Computed values

When a (110) surface slab of AgCuLaY (approximately 8 Å thick, with Au on the outermost Ag sites) is calculated with HSE12s, the theoretical band gap Eg is 0.0 eV. When the (111) surface of L12 Rh₃Ti (d_slab = 11.0 Å) is calculated with DFT (LDA), the N(E) within ~0.2 eV of EF is 1.056 states/eV per atom. When an I atom occupying a Se lattice site (I(Se)) (4-fold site) in Se₄Ti₃ in P6₃/m (1 of 16 replaced) is calculated with HSE12, the N(E) within ~0.4 eV of EF is 0.302 states/eV per atom. When the (100) surface of SScZr in P4/nmm (d_slab = 5.4 Å) is calculated with DFT-HSE06 (remark: doubtful: it includes the strain energy of another functional's geometry), the γ_surf is 1.3 J/m^2. When a neutral Pt vacancy defect (v(Pt)) (site 1 of 4) in Pt₉YZr₂ in P4/mmm (24-atom cell, chemical potentials of the pure elements) is calculated with DFT-PBEsol, the formation energy is 2.1 eV. We ran HSE03 on Ru2Cu3Al5 in C2/m and found that its mean atomic volume is 14 Å3/atom. We ran rVV10 on a neutral Sn vacancy defect (v(Sn)) (site 1 of 2) in ordered TiSnS₀.₅Se₃.₅ in P3m1 (periodic cell with 36 atoms) and found that its N(E) within ~0.4 eV of EF is 0.637 states/eV per atom. When HgAs2 in P-3m1 is calculated with DFT-PBEsol, the cell parameter a is 3.701 Å, the c-axis length is 5.654 Å, the calculated density is 8.677 g/cc, the nearest-neighbor distance averaged over all atoms is 2.704 Å and the shortest interatomic distance is 2.546 Å. When H₆MnNaRb₂ in P-3m1 is calculated with MACE-MPA-0+D3(BJ) (machine-learned potential), the K0 is 18 GPa. When an In atom occupying a Si lattice site (In(Si)) in ordered ZnSn₀.₅Si₀.₅P₂ in I-4 (1 of 5 replaced) is calculated with DFT-r2SCAN, the substitution energy is 1.0 eV. When a neutral La vacancy in La2RuNi3Si4 in P-4m2 (30-atom cell) is calculated with r²SCAN+SOC, the N(E) within ~0.4 eV of EF is 0.448 states/eV per atom. When the (010) surface of AsGa₃InN₃ in Cm (d_slab = 8.7 Å) is calculated with HISS, the theoretical minimum direct energy gap is 1.574 eV. When the (001) surface of Co₅Mn₆Ni in Immm (d_slab = 6.0 Å) is calculated with DFT-r2SCAN, the magnetization M is 2.7 μ_B/atom. We ran DFT-HSE06 on CaHfO₈V₂ in I-4m2 and found that its theoretical largest eigenvalue gap in the neighborhood of the Fermi level is 4.025 eV and its theoretical E_gap (HOMO-LUMO) is 4.025 eV. When the (10-10) surface of CrIr₂ in P-62m (d_slab = 12.4 Å) is calculated with DFT-r2SCAN, the N(E) within ~0.2 eV of EF is 0.903 states/eV per atom, the spin polarization ratio near the Fermi energy is 23.46 % and the largest atomic spin magnetic moment is 3.196 Bohr magnetons. We ran DFT (LDA) on the (110) surface of PtRh₃ in P4/mmm (d_slab = 7.6 Å) and found that its N(E) within ~0.2 eV of EF is 1.723 states/eV per atom.